DFT results

A surface Cu atom (bonded to 9 Cu, and to I of the adsorbate; level with the adsorbate-free surface's top heavy atom; one of 8 alike) beside reacted InI3 (split into In (on Cu) and 3 × I (on Cu)) on adsorbate-free Cu(111) (coverage 1.14 per nm²) was studied in r2SCAN on r2SCAN+rVV10 geometries (remark: other products may be lower), where its Bader charge of Cu (ground state) equals 0.05 e, its Bader charge of Cu (with the core hole, counting its charge) equals 0.56 e and its range of the initial-state Cu 2p3/2 shifts over the like atoms (highest less lowest) equals 0.14 eV.